First-principles data

## H/Br-terminated Si(111) (H:Br = 2:1, ε = −1%)
DFT (PBEsol) results
grafting energy E_graft: -0.257 eV per site